First-principles data

Task: estimate the r2SCAN+rVV10 result for polar orthorhombic (Pca21) HfO2 ((001) film at -1% biaxial strain, uniform polarization reversal with oxygen crossing the cation planes, through Pbcm) (remark: not checked against measurements).
Answer: switching barrier 168.9 meV per formula unit and spontaneous polarization (half the charge switched along c) 67.3 μC/cm²

Q: What does r2SCAN+rVV10 give for the band of the Si-O stretch of O bonded to Hf and Si (mixed with the symmetric Hf-O stretch of O bonded to Hf and Si; the higher in wavenumber of 2 such; one mode per cell) at the reacting site after the step Hf-O-H* + SiCl4 → Hf-O-SiCl3* + HCl (earlier: HfCl4 binds at O-H and loses Cl as HCl, then H2O replaces the grafted group's Cl with OH, releasing HCl (three times)) on hydroxylated α-cristobalite SiO2(101) (single silanols, 4.9 OH/nm²) (in-plane cell area of 1.6 nm²) (remark: the product may have lower forms)?
A: The mean length of the stretching bonds is 1.608 Å, the Cartesian force constant between the bond's two atoms (along the bond) is 26.8 eV/Å² and the share of the named motion in the band is 52 %.

Task: estimate the optB88-vdW//r2SCAN+rVV10 result for the reaction O-[C4H12NSi]* + Hf(NMe2)4 → O-Hf(NMe2)3* + [C4H12NSi]NMe2 (Hf(NMe2)4 = tetrakis(dimethylamido)hafnium) at a full inhibitor layer of bis(dimethylamino)dimethylsilane (bound by SiMe2(NMe2)2 + H* → SiC4H12N* + C2H7N; 1.8 per nm²) on amorphous Al2O3 surface bearing 7.2 OH groups per nm² (A = 1.11 nm² per cell) (remark: not checked against measurements; from a constrained structure, not a true saddle; one patch of a glass that a learned potential made; the slab has a lower form).
Answer: transition-state energy (relative to the separated reactants) 1.33 eV and activation barrier (from the adsorbed state) 2.18 eV

Q: What does DD-PBE0 give for interstitial O in amorphous In-Ga-Zn oxide (In:Ga:Zn = 1:3:6) (at a site where it rests at charge 0 as a peroxide ion, with O bonded to Zn at 1.92 Å, Zn at 1.95 Å, Zn at 2.24 Å, and O bonded to Zn at 1.98 Å, Zn at 2.10 Å) (remark: a learned potential made the glass; not checked against measurements, and a related check on crystals missed; a single hole may be bound too weakly; one site in one model; includes a lasting rearrangement of the glass)?
A: The effective correlation energy U is -1.01 eV.

Task: estimate the RPBE ΔSCF on r2SCAN+rVV10 geometries result for a surface Ru atom (bonded to 6 Al and 4 Ru, and to N and Al of the adsorbate; 0.2 Å above the adsorbate-free surface's top heavy atom; one of 2 alike) beside intact adsorbed Al(NMe2)3 on clean (110) surface of RuAl (θ = 1.00 nm⁻²) (remark: its lab check passed, but had no case like this; its calibration, in a metal, may not carry over).
Answer: core-level Ru 3d5/2 binding energy (from the Fermi level, calibrated to one measured line) 278.97 eV

Task: estimate the r2SCAN + T-matrix and Boltzmann transport result for interstitial Si in zinc-blende BP in F-43m (neutral, 1e20 defects/cm³, 300 K, relaxation-time approximation) (remark: this method missed its lab check).
Answer: phonon frequency (below which 50% of the heat is carried) 2.9 THz and phonon mean free path (below which 50% of the heat is carried) 990 nm

Q: What does PBE0-D3(BJ)/SMD//B3LYP-D4 with no outer waters give for the aqueous-phase transformation of octahedral [SnF2(OH)3(H2O)]⁻ (S = 0) into trigonal bipyramidal [SnF2(OH)3]⁻ (S = 0) (balanced with H2O(l)) (remark: not checked against measurements)?
A: The standard Gibbs energy change at 25 °C is -3.9 kJ/mol.

Task: estimate the ωB97M-V//r2SCAN+rVV10 result for PH3 on Ge(100)-(2×1) bearing an OH–H pair on every dimer in the same-side (non-alternating) arrangement along the row (associative (non-dissociative) adsorption at 0.78 nm⁻²) (remark: not checked against measurements).
Answer: adsorption energy (negative if bound) -0.32 eV

Task: estimate the RPBE//r2SCAN+rVV10 result for the removal of one surface atom as GaF3(g) on GaN(0001), with OH on three in four of the top Ga atoms and H2O on the rest, after replacing 8.6 OH per nm² by F (1.05 nm² cell) (remark: not checked against measurements; an upper bound; the polar slab has an unscreened field; the starting surface has a lower form).
Answer: removal energy (at the easiest site found, with any ligands taken from the surface) 4.48 eV

Q: What does r2SCAN ΔSCF on r2SCAN+rVV10 geometries give for a C atom (in C6H18HfN3; bonded to 3 H and N; one of 6 alike) of the adsorbed product of the step Hf(NMe2)4 → Hf(NMe2)3* + NMe2* on bare h-La2O3(0001) (θ = 0.83 nm⁻²) (remark: its lab check passed, but had no case like this; the product may have lower forms; a little less sure, as it converged slowly)?
A: The core-level C 1s binding energy (from the vacuum level of the adsorbate-free surface, calibrated to one measured line) is 289.62 eV.

Task: estimate the r2SCAN+rVV10 result for a top Sc atom (originally bonded to 6 F) carrying 3 CH3 (the surface has 3 F fewer) on ScF3(100) at its sixfold site (1.62 nm² cell).
Answer: Bader charge of the Sc atom 2.06 e, total Bader charge of the ligands -1.68 e, outward displacement of the Sc atom 0.19 Å, length of the Sc atom's shortest bond to the surface 2.02 Å and number of the Sc atom's remaining bonds to the surface 3

Task: estimate the r2SCAN ΔSCF result for O on N's site in BN in F-43m (charge -1, atom: N with 3 B at 1.48 to 1.49 Å, 5.4 Å from the defect) (remark: such values missed their lab check).
Answer: core-level N 1s binding-energy shift (relative to the perfect crystal) -2.57 eV, initial-state part of the N 1s shift (relative to the perfect crystal) -2.58 eV and final-state (screening) part of the N 1s shift (relative to the perfect crystal) 0.01 eV

Q: What does LAK on r2SCAN geometries give for an In atom (bonded to 5 O; 3.83 Å from the defect) at interstitial H (charge -1; as H on metal; nearest metals Zn at 1.6 Å, In at 1.9 Å, In at 2.4 Å, In at 3.1 Å and In at 3.2 Å) in amorphous InGaZnO_x (In/Ga/Zn molar ratio 4/2/3) (remark: such values missed their lab check, which had only other elements; a learned potential made the glass; usually not the lowest form at this charge; includes a lasting rearrangement of the glass)?
A: The quadrupole coupling C_Q of ¹¹⁵In is 121 MHz.

Task: estimate the scalar-relativistic ωB97M-V result for an isolated pair of neutral Be and Na atoms (lowest electronic state found, head-on collision, by centre-of-mass energy) (remark: not checked against measurements).
Answer: distance of closest approach (at 1 eV) 2.030 Å, distance of closest approach (at 3 eV) 1.668 Å, distance of closest approach (at 10 eV) 1.156 Å, distance of closest approach (at 30 eV) 0.831 Å, distance of closest approach (at 100 eV) 0.584 Å and distance of closest approach (at 300 eV) 0.3885 Å

Task: estimate the DFT-r2SCAN result for the Cl_i defect in ScAl in Pm-3m, #221.
Answer: relaxation volume (216-site supercell) 25.2 Å³, distance from the defect atom to the nearest Al atom 2.29 Å and Bader charge of the Cl defect atom -1.41 e

Task: estimate the B2GP-PLYP-D3(BJ)//ωB97X-D3(BJ) result for the gas-phase dissociative ionization e⁻ + HfCl3(OtBu) → HfCl3⁺ + OtBu + 2 e⁻ (remark: not checked against measurements).
Answer: thermochemical threshold energy at 0 K 13.45 eV